According to DFT-r2SCAN, Ti3PtN in Cmcm has a minimum Ti–N interatomic distance of 2.08 Å and a minimum Ti–Pt interatomic distance of 2.64 Å.

At the DFT-r2SCAN level, ZrTiNi2 in P21/m shows a minimum Ti–Ni interatomic distance of 2.47 Å and a minimum Zr–Ni interatomic distance of 2.68 Å.